Simulation summary

Q: What does ωB97X-D3(BJ) give for the pre-reaction complex of the gas-phase ligand exchange MoI4 + Al(CH3)3 → Mo(CH3)I3 + Al(CH3)2I (S = 1)?
A: The distance between the Mo and I atoms whose bond is broken in the reaction is 2.56 Å, the Mayer bond index of the Mo-I bond that the reaction cleaves is 1.12, the distance between the Al and C atoms whose bond is broken in the reaction is 1.97 Å, the Mayer bond index of the Al-C bond that the reaction cleaves is 1.04, the distance between the Mo and C atoms that become bonded in the reaction is 3.76 Å and the MBO(Mo–C) for the bond formed during the reaction is 0.03.